Computed values

HSE06+D3 gives trigonal ZrHf4S6Se4 [P3m1, no. 156] (2 GPa) a volumetric change of -6.732 %.

hybrid DFT (HSE06) predicts that trigonal Mg2Hg3ZnS6 (magnesium mercury zinc sulfide) [P3m1, no. 156] (2 GPa) has a volumetric change of -3.046 %.

DFT (r2SCAN) predicts that trigonal Al2Ti4CN [P-31m, no. 162] (10 GPa) has a volumetric change of -5.539 %.

hybrid DFT (HSE06) gives TlPbGeO3F [P-6m2] (at 15 GPa) a volumetric change of -19.09 %.

DFT (r2SCAN) predicts that tetragonal SnZrSe2S2 [P-4, no. 81] (6 GPa) has a volumetric change of -20.31 %.

DFT (r2SCAN) predicts that trigonal Sn3Pb2Si3 (tin lead silicide) [P3m1, no. 156] (4 GPa) has a volumetric change of -6.699 %.

hybrid DFT (HSE06) gives CsOsBr6 [R-3m] (at 1 GPa) a volumetric change of -9.526 %.

r2SCAN+rVV10 predicts that trigonal NbSnPtS6 (niobium tin platinum sulfide) [P3m1, no. 156] (2 GPa) has a volumetric change of -4.809 %.

hybrid DFT (HSE06) gives tetragonal AgCuAl2S4 (silver copper aluminum sulfide) [I-42m, no. 121] (20 GPa) a volumetric change of -15.97 %.

DFT (r2SCAN) gives tetragonal Mg2Ca6CN [P4/mmm, no. 123] (0.5 GPa) a volumetric change of -1.171 %.

DFT (r2SCAN) predicts that rhombohedral GaIn6P2Sb5 [R3m, no. 160] (3 GPa) has a volumetric change of -5.329 %.

DFT (r2SCAN) predicts that Ca3In2O6 [I4/mmm] (at 6 GPa) has a volumetric change of -4.638 %.

DFT (r2SCAN) predicts that rhombohedral Rb4PtAs2 (rubidium platinum arsenide) [R-3m, no. 166] (6 GPa) has a volumetric change of -20.67 %.

DFT (PBEsol) predicts that tetragonal intermetallic FeCo5Al4 [P4/mmm, no. 123] (10 GPa) has a volumetric change of -4.522 %.

DFT (r2SCAN) predicts that tetragonal Zr2RuPt3Si4 (zirconium ruthenium platinum silicide) [P-4m2, no. 115] (15 GPa) has a volumetric change of -6.304 %.

DFT (r2SCAN) gives tetragonal intermetallic Ta5AgIn4 [P4/mmm, no. 123] (8 GPa) a volumetric change of -4.628 %.

DFT (r2SCAN) gives rhombohedral Ti2W3Si2C7 [R3m, no. 160] (1.5 GPa) a volumetric change of -0.678 %.

DFT (r2SCAN) predicts that rhombohedral HfZr6N7 (hafnium zirconium nitride) [R-3m, no. 166] (6 GPa) has a volumetric change of -2.136 %.

HSE06+D3 gives monoclinic C4H8N2O4 [C2/m, no. 12] (4 GPa) a volumetric change of -12.14 %.

DFT (r2SCAN) gives rhombohedral MgTcF6 (magnesium technetium fluoride) [R-3, no. 148] (10 GPa) a volumetric change of -17.45 %.

DFT (r2SCAN) predicts that tetragonal intermetallic La4Ag3Au [P4/mmm, no. 123] (1 GPa) has a volumetric change of -1.642 %.

DFT (r2SCAN) gives Mg3Hg3Se4Te2 [P3m1] (at 2 GPa) a volumetric change of -3.995 %.

r2SCAN+rVV10 gives tetragonal carbon diselenide [P42/mnm, no. 136] (3 GPa) a volumetric change of -20.48 %.

DFT (r2SCAN) gives VRh [P4/mmm] (at 12 GPa) a volumetric change of -4.233 %.

HSE06+D3 gives tetragonal carbon ditelluride [P42/mnm, no. 136] (1.5 GPa) a volumetric change of -19.87 %.

r2SCAN+D3(BJ) predicts that tetragonal sulfur [I4/mmm, no. 139] (1 GPa) has a volumetric change of -3.558 %.

DFT (PBEsol) gives tetragonal intermetallic Co3Ni4 [I4/mmm, no. 139] (4 GPa) a volumetric change of -1.626 %.

DFT (PBEsol) predicts that tetragonal CrHfF6 (chromium hafnium fluoride) [I4/mmm, no. 139] (3 GPa) has a volumetric change of -3.830 %.

DFT (PBEsol) gives LaMnSbO6 [P312] (at 3 GPa) a volumetric change of -1.948 %.

r2SCAN+D3(BJ) predicts that monoclinic C3H5N3O4 [Cc, no. 9] (1.5 GPa) has a volumetric change of -6.704 %.

DFT (r2SCAN) predicts that rhombohedral Si5CSn4 [R3m, no. 160] (6 GPa) has a volumetric change of -6.685 %.

DFT (r2SCAN) predicts that rhombohedral Ga7NP3As3 [R3m, no. 160] (3 GPa) has a volumetric change of -3.222 %.